Simulation summary

With hybrid DFT (HSE06), we obtain for carbon on the oxygen site adjacent to tungsten on the hafnium site in monoclinic HfO₂ in P2₁/c (charge -2, spin 1, on the O site with 4 Hf at a mean 2.20 Å, about C1 symmetry, nucleus: Hf with 6 O at 2.08 to 2.27 Å and 1 C at 2.16 Å, 3.26 Å from the atom with the most spin) a N↑ − N↓ in the atom's Voronoi cell of 0.024 electrons, a s-orbital spin population in the atom's PAW sphere of 0.001 electrons and an integrated d spin density inside the atomic PAW sphere of 0.020 electrons. Calculations on chromium on the silicon site in 3C-SiC in F4̄3m (3C polytype, charge +1, spin 1/2, about D2d symmetry, nucleus: Si with 4 C at 1.88 to 1.89 Å, 4.36 Å from the atom with the most spin, mean of 4 alike) with DD-PBE0 on HSE06 geometries yield a N↑ − N↓ in the atom's Voronoi cell of 0.000 electrons. Calculations on a germanium substitutional adjacent to a selenium substitutional in Si (charge +1, spin 1/2, about C3v symmetry, nucleus: Si with 4 Si at 2.35 to 2.36 Å, 9.96 Å from the atom with the most spin, mean of 3 alike) with r²SCAN on HSE06 geometries (remark: probably depends on the cell's size) yield a N↑ − N↓ in the atom's Voronoi cell of 0.006 electrons.